Relaxed structures from a DFT study of Li on Ga's site next to Si on Ga's site in Ga2O3 (C2/m); at a 4-fold site of Ga

They can include metastable forms, forms that only their symmetry keeps from distorting, and reference structures, such as a clean host or a free molecule. Many lattices were held, and may come from another functional. Learned potentials proposed many of the starting structures, and made any amorphous part.

A supercell with the defect (30 Ga, 1 Li, 48 O and 1 Si atoms, net moment 1 μB), relaxed in r2SCAN:
80
Lattice="-7.5171 -1.5199 5.6388 -6.1283 7.5996 -0.0022 -4.7395 -7.5996 -5.6432" pbc="T T T"
O -8.806 -3.026 -5.251
Ga -6.936 -6.094 -4.61
Ga -6.928 -3.036 -4.568
O -5.031 -6.068 -4.279
O -11.165 -1.514 -4.287
Ga -4.027 -4.555 -3.985
Ga -10.176 -3.029 -3.987
Ga -10.174 0.011 -3.991
O -7.292 -7.598 -3.442
O -7.287 -4.562 -3.433
O -7.254 -1.53 -3.253
O -9.711 -6.071 -2.237
O -9.716 -3.057 -2.222
O -3.512 -1.531 -2.214
O -9.729 0 -2.219
O -9.756 3.081 -2.201
Ga -6.829 -4.541 -1.657
Si -6.792 -1.497 -1.66
Ga -12.932 0.019 -1.67
Ga -6.859 4.52 -1.658
Ga -12.982 -3.038 -1.645
Li -6.898 1.402 -1.62
O -11.956 -4.552 -1.382
O -5.93 -2.905 -1.418
O -11.967 -1.524 -1.386
O -5.872 -0.214 -1.384
O -11.944 1.55 -1.354
O -5.835 2.999 -1.278
Ga -10.032 -7.604 -1.064
Ga -10.043 -4.568 -1.052
Ga -10.049 -1.52 -1.075
Ga -3.983 -0.026 -1.056
Ga -10 1.527 -1.059
Ga -3.932 -3.015 -1.036
O -8.048 -1.538 -0.556
O -14.289 0.01 -0.396
O -2.043 -0.005 -0.374
O -8.175 4.558 -0.351
O -8.154 -4.563 -0.35
O -14.291 -3.041 -0.288
O -8.238 1.527 -0.273
O -10.23 -6.071 0.328
O -10.178 -3.024 0.339
O -4.088 1.502 0.342
O -10.276 3.101 0.344
O -16.338 -1.546 0.365
O -4.091 -1.528 0.365
O -10.223 -0.071 0.351
Ga -8.315 -3.071 1.039
Ga -8.336 0.07 1.026
Ga -8.371 3.011 1.013
Ga -8.333 6.073 1.044
Ga -14.463 -1.48 1.114
Ga -14.47 1.468 1.078
O -6.398 3.046 1.226
O -12.54 -4.547 1.371
O -6.424 -3.043 1.36
O -12.548 -1.543 1.368
O -6.429 0 1.378
O -12.547 1.517 1.424
Ga -5.43 1.515 1.629
Ga -11.521 -3.038 1.654
Ga -5.438 -1.52 1.668
Ga -11.563 -0.019 1.66
Ga -11.557 3.041 1.683
O -8.648 -1.512 2.135
O -8.69 -4.58 2.208
O -14.828 0.004 2.192
O -8.672 4.539 2.207
O -8.724 1.535 2.256
O -11.112 -0.022 3.442
O -11.072 6.056 3.436
O -11.091 3.036 3.462
Ga -8.234 -1.539 3.942
Ga -8.193 1.509 4.003
O -13.366 4.535 4.244
O -7.212 -0.029 4.26
Ga -11.402 1.501 4.607
Ga -11.455 4.559 4.623
O -9.542 1.515 5.3

A supercell with the defect (30 Ga, 1 Li, 48 O and 1 Si atoms, net moment 1 μB), relaxed in HSE06:
80
Lattice="-7.5171 -1.5199 5.6388 -6.1283 7.5996 -0.0022 -4.7395 -7.5996 -5.6432" pbc="T T T"
O -8.798 -3.033 -5.243
Ga -6.923 -6.097 -4.604
Ga -6.919 -3.035 -4.563
O -5.017 -6.072 -4.28
O -11.157 -1.516 -4.293
Ga -4.026 -4.556 -3.984
Ga -10.181 -3.034 -3.992
Ga -10.17 0.006 -3.993
O -7.264 -7.597 -3.441
O -7.259 -4.563 -3.432
O -7.239 -1.535 -3.253
O -9.737 -6.068 -2.246
O -9.743 -3.057 -2.226
O -3.53 -1.534 -2.215
O -9.753 0 -2.217
O -9.776 3.083 -2.198
Ga -6.828 -4.542 -1.655
Si -6.79 -1.502 -1.659
Ga -12.924 0.021 -1.667
Ga -6.884 4.556 -1.658
Ga -12.971 -3.037 -1.64
Li -6.924 1.383 -1.647
O -11.956 -4.547 -1.371
O -5.935 -2.909 -1.412
O -11.972 -1.522 -1.38
O -5.872 -0.222 -1.378
O -11.949 1.552 -1.347
O -5.847 3.019 -1.265
Ga -10.028 -7.604 -1.075
Ga -10.043 -4.568 -1.053
Ga -10.053 -1.519 -1.076
Ga -3.984 -0.026 -1.059
Ga -10.004 1.529 -1.061
Ga -3.939 -3.015 -1.031
O -8.051 -1.542 -0.568
O -8.158 -4.56 -0.36
O -14.295 0.011 -0.418
O -2.043 -0.001 -0.384
O -8.182 4.562 -0.356
O -14.291 -3.047 -0.299
O -8.252 1.526 -0.271
O -10.229 -6.066 0.332
O -4.079 1.508 0.349
O -10.174 -3.022 0.35
O -16.338 -1.56 0.364
O -4.088 -1.525 0.376
O -10.224 -0.075 0.366
O -10.274 3.107 0.361
Ga -8.313 -3.073 1.039
Ga -8.338 0.077 1.034
Ga -8.366 3.01 1.019
Ga -14.465 -1.478 1.116
Ga -14.476 1.453 1.084
Ga -8.33 6.073 1.053
O -6.386 3.047 1.193
O -12.532 -4.548 1.372
O -6.423 -3.044 1.357
O -12.545 -1.548 1.364
O -6.425 0.004 1.371
O -12.547 1.515 1.425
Ga -5.435 1.52 1.62
Ga -11.525 -3.038 1.653
Ga -5.45 -1.519 1.66
Ga -11.577 -0.022 1.658
Ga -11.568 3.039 1.681
O -8.624 -1.511 2.139
O -8.667 -4.584 2.21
O -14.815 -0.005 2.175
O -8.644 4.539 2.212
O -8.697 1.539 2.265
O -11.147 -0.016 3.443
O -11.099 6.053 3.428
O -11.128 3.028 3.464
Ga -8.226 -1.528 3.946
Ga -8.171 1.514 4.007
O -13.375 4.541 4.247
O -7.21 -0.025 4.266
Ga -11.367 1.499 4.616
Ga -11.457 4.558 4.623
O -9.526 1.512 5.294

A supercell with the defect (30 Ga, 1 Li, 48 O and 1 Si atoms, net moment 1 μB), relaxed in PBEsol:
80
Lattice="-7.5171 -1.5199 5.6388 -6.1283 7.5996 -0.0022 -4.7395 -7.5996 -5.6432" pbc="T T T"
O -8.813 -3.013 -5.249
Ga -6.949 -6.092 -4.612
Ga -6.939 -3.042 -4.572
O -5.039 -6.067 -4.283
O -11.166 -1.515 -4.282
Ga -4.04 -4.553 -3.986
Ga -10.181 -3.032 -3.983
Ga -10.187 0.012 -3.991
O -7.301 -7.599 -3.445
O -7.303 -4.562 -3.432
O -7.257 -1.526 -3.265
O -9.701 -6.073 -2.227
O -9.709 -3.054 -2.217
O -3.508 -1.532 -2.216
O -9.716 0.006 -2.224
O -9.741 3.073 -2.208
Ga -6.831 -4.541 -1.66
Si -6.791 -1.497 -1.662
Ga -12.933 0.019 -1.675
Ga -6.819 4.489 -1.653
Ga -12.979 -3.041 -1.65
Li -6.867 1.431 -1.59
O -11.967 -4.559 -1.368
O -5.926 -2.912 -1.422
O -11.969 -1.524 -1.387
O -5.869 -0.203 -1.386
O -11.944 1.55 -1.368
O -5.818 2.993 -1.309
Ga -10.039 -7.602 -1.064
Ga -10.05 -4.566 -1.053
Ga -10.048 -1.518 -1.079
Ga -3.981 -0.026 -1.06
Ga -10 1.528 -1.054
Ga -3.918 -3.019 -1.042
O -8.051 -1.536 -0.548
O -14.287 0.009 -0.393
O -2.044 -0.008 -0.373
O -8.163 4.555 -0.353
O -8.156 -4.564 -0.349
O -14.292 -3.035 -0.291
O -8.235 1.525 -0.267
O -10.227 -6.079 0.341
O -10.182 -3.027 0.341
O -10.223 -0.073 0.343
O -4.096 1.495 0.343
O -10.274 3.101 0.337
O -16.338 -1.53 0.372
O -4.092 -1.532 0.362
Ga -8.335 0.069 1.03
Ga -8.364 3.011 1.016
Ga -8.333 6.07 1.04
Ga -8.317 -3.073 1.053
Ga -14.455 -1.491 1.092
Ga -14.455 1.484 1.069
O -6.415 3.043 1.302
O -12.547 -4.545 1.372
O -6.423 -3.043 1.358
O -12.545 -1.537 1.365
O -6.428 0 1.382
O -12.533 1.516 1.395
Ga -5.432 1.516 1.638
Ga -11.526 -3.038 1.656
Ga -5.439 -1.521 1.667
Ga -11.555 -0.016 1.661
Ga -11.554 3.043 1.682
O -8.655 -1.511 2.138
O -8.69 -4.582 2.212
O -14.806 0.001 2.195
O -8.687 4.542 2.207
O -8.743 1.531 2.257
O -11.085 -0.03 3.436
O -11.071 6.061 3.438
O -11.065 3.045 3.454
Ga -8.235 -1.542 3.944
Ga -8.212 1.508 4.005
O -13.364 4.537 4.243
O -7.221 -0.025 4.263
Ga -11.444 1.502 4.585
Ga -11.458 4.557 4.615
O -9.563 1.517 5.3

A supercell with the defect (30 Ga, 1 Li, 48 O and 1 Si atoms, net moment 1 μB), relaxed in RPBE:
80
Lattice="-7.5171 -1.5199 5.6388 -6.1283 7.5996 -0.0022 -4.7395 -7.5996 -5.6432" pbc="T T T"
O -8.829 -3.018 -5.263
Ga -6.964 -6.092 -4.606
Ga -6.95 -3.042 -4.565
O -5.053 -6.065 -4.27
O -11.179 -1.516 -4.269
Ga -4.039 -4.552 -3.987
Ga -10.182 -3.035 -3.979
Ga -10.191 0.012 -3.991
O -7.354 -7.598 -3.433
O -7.351 -4.56 -3.425
O -7.292 -1.524 -3.249
O -9.651 -6.077 -2.229
O -9.657 -3.054 -2.225
O -3.466 -1.526 -2.223
O -9.663 0.005 -2.237
O -9.69 3.076 -2.219
Ga -6.833 -4.538 -1.662
Ga -12.993 -3.043 -1.652
Si -6.793 -1.491 -1.661
Ga -12.94 0.021 -1.671
Ga -6.825 4.475 -1.658
Li -6.866 1.421 -1.578
O -11.962 -4.561 -1.387
O -5.92 -2.901 -1.432
O -11.964 -1.527 -1.403
O -5.876 -0.191 -1.405
O -11.933 1.552 -1.382
O -5.819 2.966 -1.351
Ga -10.031 -7.604 -1.065
Ga -10.042 -4.567 -1.062
Ga -3.911 -3.017 -1.053
Ga -10.04 -1.519 -1.092
Ga -3.98 -0.022 -1.069
Ga -9.981 1.528 -1.065
O -8.034 -1.532 -0.534
O -14.274 0.009 -0.365
O -2.038 -0.009 -0.359
O -8.145 -4.565 -0.338
O -14.286 -3.033 -0.274
O -8.207 1.526 -0.275
O -8.154 4.553 -0.343
O -10.234 -6.083 0.332
O -10.191 -3.025 0.326
O -10.229 -0.067 0.323
O -4.112 1.496 0.329
O -10.282 3.095 0.319
O -16.345 -1.527 0.371
O -4.104 -1.53 0.35
Ga -8.336 0.064 1.024
Ga -8.37 3.009 1.022
Ga -8.347 6.071 1.049
Ga -8.323 -3.07 1.055
Ga -14.463 -1.489 1.115
Ga -14.463 1.488 1.082
O -6.426 3.041 1.324
O -12.554 -4.542 1.382
O -6.426 -3.043 1.372
O -12.548 -1.531 1.376
O -6.432 -0.003 1.398
O -12.539 1.518 1.412
Ga -5.429 1.517 1.644
Ga -11.52 -3.035 1.656
Ga -5.428 -1.522 1.676
Ga -11.54 -0.011 1.661
Ga -11.541 3.043 1.685
O -8.701 -1.511 2.139
O -8.741 -4.577 2.215
O -14.84 0.008 2.234
O -8.742 4.541 2.212
O -8.794 1.525 2.254
O -11.031 -0.033 3.429
O -11.02 6.06 3.439
O -11.017 3.048 3.45
Ga -8.247 -1.549 3.94
Ga -8.22 1.502 3.994
O -13.359 4.529 4.231
O -7.216 -0.031 4.251
Ga -11.439 1.502 4.572
Ga -11.452 4.557 4.611
O -9.555 1.518 5.308
